Computed values

DFT (r2SCAN) run on Ni2B [I4/mcm], at 4.5 GPa finished: average DOS within approximately ±0.2 eV of the Fermi level = 0.571 states/eV per atom
hybrid DFT (HSE06) run on barium gold germanide BaAuGe [P-6m2] finished: average DOS within approximately ±0.2 eV of the Fermi level = 0.657 states/eV per atom, average vF = 4.397 10⁵ m/s
DFT (LDA) run on scandium sulfide Sc2S [P63/mmc], in the Sc2Se lattice finished: average DOS within approximately ±0.2 eV of the Fermi level = 1.757 states/eV per atom
HSE12s+SOC run on VGe2 (vanadium digermanide) [I4/mmm] finished: average DOS within approximately ±0.2 eV of the Fermi level = 0.328 states/eV per atom, average vF = 6.289 10⁵ m/s
hybrid DFT (HSE06) run on Rh3Al5 intermetallic [Fmm2] finished: average DOS within approximately ±0.2 eV of the Fermi level = 0.322 states/eV per atom
hybrid DFT (HSE06) run on Pb4HgS3Se2 [I4mm] finished: average DOS within approximately ±0.2 eV of the Fermi level = 0.021 states/eV per atom
DFT (LDA) run on barium iridium palladium oxide BaIrPdO6 [P312], -1.6% biaxial strain parallel to (0001) finished: average DOS within approximately ±0.2 eV of the Fermi level = 0.561 states/eV per atom, spin polarization near EF = 8.08 %, largest atomic spin magnetic moment = 1.091 Bohr magnetons
r2SCAN+rVV10 run on IrPt intermetallic [P4/mmm] finished: average DOS within approximately ±0.2 eV of the Fermi level = 1.332 states/eV per atom, Drude plasma energy ħω_p averaged over directions = 8.899 eV, free-carrier plasma energy in the ab plane = 8.682 eV, unscreened plasma frequency along c = 9.318 eV, orientationally averaged ρλ figure of merit = 3.902 10⁻¹⁶ Ω m², (ρλ)_ab = 4.147 10⁻¹⁶ Ω m²
DFT (r2SCAN) run on NbW2Mo5 [I4/mmm] finished: average DOS within approximately ±0.2 eV of the Fermi level = 0.508 states/eV per atom
optB86b-vdW run on MgGa intermetallic [Pm-3m] finished: average DOS within approximately ±0.2 eV of the Fermi level = 0.355 states/eV per atom, average vF = 14.78 10⁵ m/s, Drude plasma energy ħω_p averaged over directions = 10.69 eV, orientationally averaged ρλ figure of merit = 6.656 10⁻¹⁶ Ω m²
BEEF-vdW run on titanium molybdenum sulfide TiMoS4 [R3m], uniaxial [1-100] strain of -2.4% finished: average DOS within approximately ±0.2 eV of the Fermi level = 0.226 states/eV per atom, strain energy = 5.541 meV per atom, uniaxial normal stress (compression negative) = -3.590 GPa
DFT (r2SCAN) run on WPtCu intermetallic [P4/nmm], +2% biaxial strain parallel to (110) finished: average DOS within approximately ±0.2 eV of the Fermi level = 0.448 states/eV per atom, strain energy = 7.962 meV per atom, average in-plane stress (tensile positive) = 4.179 GPa
MS-B86bl run on YHfIn2 [P4/mmm] finished: average DOS within approximately ±0.2 eV of the Fermi level = 0.804 states/eV per atom, average vF = 3.607 10⁵ m/s
hybrid DFT (HSE06) run on beryllium lead antimonide BePbSb2 [I-42d], +1% biaxial strain parallel to (100) finished: average DOS within approximately ±0.2 eV of the Fermi level = 0.035 states/eV per atom, strain energy = 1.401 meV per atom, average in-plane stress (tensile positive) = 0.773 GPa
revTPSS run on TaTi2SiC4 [P3m1], -2.4% uniaxial strain along [0001], other dimensions held finished: average DOS within approximately ±0.2 eV of the Fermi level = 0.259 states/eV per atom
r2SCAN+rVV10 run on CsCl-type ruthenium monoaluminide finished: average DOS within approximately ±0.2 eV of the Fermi level = 0.742 states/eV per atom, average vF = 5.918 10⁵ m/s
DFT (PBEsol) run on Ti2GeC [R3m] finished: average DOS within approximately ±0.2 eV of the Fermi level = 0.456 states/eV per atom, average vF = 4.330 10⁵ m/s
vdW-DF-C09 run on palladium silicide PdSi2 [Fm-3m] finished: average DOS within approximately ±0.2 eV of the Fermi level = 0.307 states/eV per atom, average vF = 8.298 10⁵ m/s
DFT (PBEsol) run on W [Cccm] finished: average DOS within approximately ±0.2 eV of the Fermi level = 0.971 states/eV per atom
hybrid DFT (HSE06) run on Ti2CuPdAl2 intermetallic [C2/m] finished: average DOS within approximately ±0.2 eV of the Fermi level = 0.425 states/eV per atom, spin polarization near EF = -0.47 %, largest atomic spin magnetic moment = 1.244 Bohr magnetons
N12 run on In4GeS3 [I4/mmm] finished: average DOS within approximately ±0.2 eV of the Fermi level = 0.261 states/eV per atom
DFT (PBEsol) run on W2Rh3Zn intermetallic [P4/mmm] finished: average DOS within approximately ±0.2 eV of the Fermi level = 0.512 states/eV per atom, arithmetic mean of the Voigt and Reuss shear moduli = 135.1 GPa, Hill-averaged Young's modulus = 346.5 GPa, elastic stiffness coefficient c11 = 514.4 GPa, elastic stiffness coefficient c12 = 121.2 GPa, elastic stiffness coefficient c13 = 192.5 GPa
MS-B86bl run on hafnium zirconium tungsten nitride HfZr2WN4 [Pmm2] finished: average DOS within approximately ±0.2 eV of the Fermi level = 0.355 states/eV per atom
rev-vdW-DF2 run on Cs2Ta2TeSSe4 [P1], in the Cs2V2TeSSe4 lattice finished: average DOS within approximately ±0.2 eV of the Fermi level = 0.275 states/eV per atom
rVV10+SOC run on VSnS2Se2 [P-3m1], in the NbSnS2Se2 lattice finished: average DOS within approximately ±0.2 eV of the Fermi level = 0.349 states/eV per atom, largest atomic spin magnetic moment = 1.239 Bohr magnetons, largest orbital moment magnitude on any atom = 0.019 Bohr magnetons
DFT (LDA) run on HfCd intermetallic [P4/nmm] finished: average DOS within approximately ±0.2 eV of the Fermi level = 0.647 states/eV per atom
LDA (VWN) run on Cu2Al [Cmmm] finished: average DOS within approximately ±0.2 eV of the Fermi level = 0.245 states/eV per atom
r2SCAN+D3(BJ) run on lithium boride Li2B [R-3m] finished: average DOS within approximately ±0.2 eV of the Fermi level = 0.241 states/eV per atom, Drude plasma energy ħω_p averaged over directions = 5.251 eV, free-carrier plasma energy in the ab plane = 5.965 eV, unscreened plasma frequency along c = 3.398 eV, orientationally averaged ρλ figure of merit = 14.00 10⁻¹⁶ Ω m², (ρλ)_ab = 11.09 10⁻¹⁶ Ω m²
hybrid DFT (HSE06) run on cubic BaFeO3, (111)-plane biaxial strain: +2.4%, cell clamped out of plane finished: average DOS within approximately ±0.2 eV of the Fermi level = 0.099 states/eV per atom, spin polarization near EF = 99.85 %, largest atomic spin magnetic moment = 3.791 Bohr magnetons, strain energy = 15.92 meV per atom, average in-plane stress (tensile positive) = 8.179 GPa
r2SCAN+rVV10 run on TaNiRhZn intermetallic [I-4m2], in the TaIrRhZn lattice finished: average DOS within approximately ±0.2 eV of the Fermi level = 0.681 states/eV per atom, average vF = 2.276 10⁵ m/s, largest atomic spin magnetic moment = 0.000 Bohr magnetons
hybrid DFT (HSE06) run on molybdenum silicide MoSi [P213] finished: average DOS within approximately ±0.2 eV of the Fermi level = 0.495 states/eV per atom
DFT (r2SCAN) run on Ta2PtAl3 [R-3m] finished: average DOS within approximately ±0.2 eV of the Fermi level = 0.401 states/eV per atom